Calculated properties

Task: estimate the PET-MAD-S 1.6 (machine-learned potential) result for LiIn(110) (Pm-3m) (film thickness 4.7 Å).
Answer: surface formation energy 0.47 J m⁻²

Task: estimate the vdW-DF result for RuCoNi(010) (P2₁/m) (film thickness 3.8 Å) (remark: doubtful: it includes the strain energy of another functional's geometry).
Answer: surface formation energy 2.47 J m⁻²

Task: estimate the LDA result for KMnS₂(001) (C2/c) (film thickness 9.7 Å) (remark: doubtful: it includes the strain energy of another functional's geometry).
Answer: surface formation energy 0.81 J m⁻²

Task: estimate the LDA result for IrNi₂Au(110) (Pmmm) (film thickness 6.5 Å) (remark: doubtful: it includes the strain energy of another functional's geometry).
Answer: surface formation energy 2.44 J m⁻²

Task: estimate the GGA-PBE result for HfWO₄(100) (P2₁) (film thickness 5.0 Å).
Answer: surface formation energy 0.83 J m⁻²

Q: What does MACE-MPA-0 (machine-learned potential) give for VCrPt₄(100) (C2/m) (film thickness 8.4 Å) (remark: not the ground state)?
A: The surface formation energy is 2.02 J m⁻².

Q: What does SevenNet-0 (machine-learned potential) give for W₅Mo(010) (Cmmm) (film thickness 9.0 Å)?
A: The surface formation energy is 3.25 J m⁻².

Task: estimate the PET-MAD-S 1.6 (machine-learned potential) result for ordered Mg₀.₅Cd₀.₅S(11-20) (P3m1) (film thickness 4.1 Å).
Answer: surface formation energy 0.46 J m⁻²

Q: What does MACE-MPA-0 (machine-learned potential) give for the (101) surface of Zr2Rh (I4/mcm) (8.4 Å film)?
A: The surface formation energy is 1.65 J m⁻².

Task: estimate the r²SCAN result for the (11-20) surface of Cu5Zn2 (R-3m) (3.9 Å film) (remark: doubtful: it includes the strain energy of another functional's geometry).
Answer: surface formation energy 1.60 J m⁻²

Task: estimate the MACE-MPA-0 (machine-learned potential) result for HfTiN(010) (Cmmm) (film thickness 14.9 Å).
Answer: surface formation energy 2.33 J m⁻²

Q: What does PET-OMat-S+D3(BJ) (machine-learned potential) give for HfSiO₄(010) (Cmmm) (film thickness 9.8 Å)?
A: The surface formation energy is 1.78 J m⁻².

Task: estimate the PET-OMat-S (machine-learned potential) result for the (001) surface of rock-salt ScSb (Fm-3m) (17.7 Å film).
Answer: surface formation energy 0.51 J m⁻²

Task: estimate the GGA-PBEsol result for the (11-20) surface of ZnSiCS (R3m) (9.9 Å film).
Answer: surface formation energy 0.91 J m⁻²

Task: estimate the PET-OMat-S (machine-learned potential) result for MnFe₂Ni(110) (Pmmm) (film thickness 4.1 Å).
Answer: surface formation energy 2.30 J m⁻²

Q: What does GGA-PBEsol give for B1 LiCl(001) (film thickness 12.9 Å)?
A: The surface formation energy is 0.18 J m⁻².